Ru(0001) (clean surface), C atom (bonded to 3 H and N) of intact adsorbed HNEtMe, coverage = 0.99/nm2 / RPBE ΔSCF on r²SCAN+rVV10 geometries (remark: its lab check passed, but had no case like this) / BE(C 1s) relative to the Fermi edge with single-line experimental calibration: 285.57 eV
gas-phase reaction between Sn(CH₃)₄ and OH yielding Sn(CH₂)(CH₃)₃ and H₂O by abstraction / r²SCAN-D4//ωB97X-D3(BJ) (remark: the same calculation in ωB97M-V missed its lab check on activation energies) / activation enthalpy ΔH‡ at 298 K for the doublet pathway from isolated reactants: -27.4 kJ mol⁻¹
freestanding 1LG, one impact of a neutral 50 eV Ar atom, incident axis tilted 75° from the surface normal, two top-layer C atoms 1.77 and 1.39 Å off axis, slab T = 0 K, at the time step of largest force on the projectile / PBEsol on r²SCAN geometries (remark: not checked against measurements; one trajectory, not a mean) / system potential energy measured from that of the unperturbed target and the free projectile: 2.87 eV
Al3Li (Pm-3m), added Al atom, having taken the site of one Li, which it pushed off / PBEsol + dilute-defect thermodynamics (remark: not checked against measurements; defects are too plentiful for the dilute model) / low-T effective defect formation energy, E_f^eff, for the on-stoichiometry crystal: 2.18 eV
SiH₂I₂* → SiH₂I* + I* elementary reaction on Si-terminated IrSi ((011) facet, axes b < a < c) with an Si precoverage of 7.6 per nm², surface cell area 1.57 nm² / rev-vdW-DF2 (remark: this method missed its lab check on clean surfaces' barriers; DFT didn't follow the whole path) / Ea from the adsorbed reactant: 0.09 eV / ETS relative to the gas-phase reactant: -0.52 eV
amorphous indium gallium zinc oxide with an atomic ratio of In:Ga:Zn = 1:3:2, O atom (neighbours Ga at 1.78 Å (which has 4 O), Ga at 1.83 Å (4 O), Zn at 2.05 Å (4 O); 2.4 Å from the defect) at interstitial H (charge -1; as H on metal; nearest metals Zn at 1.7 Å, Zn at 1.7 Å, Ga at 2.6 Å, Ga at 3.0 Å and Zn at 3.6 Å) / HSE06 ΔSCF on r²SCAN geometries (remark: not checked against measurements; a learned potential made the glass; usually not the lowest form at this charge; without the cell's charged background, about 0.2 eV higher per unit of positive charge) / ΔEB(O 1s) with respect to the pristine-film O average: 0.31 eV
gas-phase abstraction Ru(CH2CHCHCH2)(PhEt) + NH₂ → Ru(cyclo[C(CH₂CH₂)CHCHCHCHCH])(CH₂CHCHCH₂) + NH₃, PhEt: ethylbenzene / PBE0-D3(BJ)//ωB97X-D3(BJ) (remark: the same calculation in ωB97M-V missed its lab check on transition metals' reaction enthalpies) / H(products) − H(reactants) at 298 K: -26.8 kJ mol⁻¹
F diffusion along the Σ9 (114)[11̄0] STGB in fcc Ir / RPBE (remark: the same calculation in r2SCAN missed its lab check) / energy of substitutional F relative to the lowest-energy F configuration there: 0.00 eV / energy of the F_Ir–V_Ir pair relative to the most stable F state there: 0.46 eV / interstitial F energy relative to the most stable F site there: 0.72 eV
TiN/o-ZrO₂/TiN stack in short circuit ((001)-oriented Pca2_1 film, Ti-terminated (111) electrodes), 8 cation planes thick, rock-salt TiN strained to fit the film, abrupt single-domain model, polarization counted from cubic fluorite, with 1/2 O added for each outermost cation at its top interface, polarized away from the top interface, planes counted from the interface that the polarization points away from / r²SCAN+rVV10 (remark: not checked against measurements) / mean Bader charge per cation in cation plane 1: 2.50 e / mean Bader charge per cation in cation plane 2: 2.68 e / mean Bader charge per cation in cation plane 3: 2.68 e / mean Bader charge per cation in cation plane 4: 2.68 e / mean Bader charge per cation in cation plane 5: 2.68 e / mean Bader charge per cation in cation plane 6: 2.66 e
clean TiC(100), ordered monolayer of the thiol C18H38S (R-SH → RS* + ½ H2, R = octadecyl) / BEEF-vdW on rev-vdW-DF2 geometries (remark: this kind of calculation missed its lab check) / coverage Γ of lowest E per molecule (tested at 3.57, 4.29 and 5.36): 3.57 molecules/nm²
cubic Mo₃Al (Pm3̄n, No. 223), B bound to the Al vacancy, B with 12 Mo neighbors, incl. vacancy formation, μ_B from α-B, μ_Al from elemental Al / r²SCAN (remark: not checked against measurements) / solution energy E_sol excluding zero-point energy: 1.87 eV
hydroxylated α-Al2O3(0001), with 15.3 bridging OH per nm², band of the bend of OH bonded to two Al (mixed with the Si-O stretch of O bonded to two Al and Si; the higher in wavenumber of 2 such; 7 modes per cell) at the reacting site before the step O-SiMe3* + ZnEt2 → O-ZnEt* + SiMe3Et (earlier: SiMe3(NMe2) binds at O-H and loses NMe2 as HNMe2), 1.4 nm² cell / r²SCAN+rVV10 (remark: such values missed their lab check in r2SCAN+rVV10) / minimum harmonic wavenumber among the band's modes: 895 1/cm / highest harmonic frequency in the band: 965 1/cm / vibrational wavenumber (harmonic, probing field normal to the surface): 944 1/cm / IR frequency in the harmonic approximation, with the E-field along the surface: 919 1/cm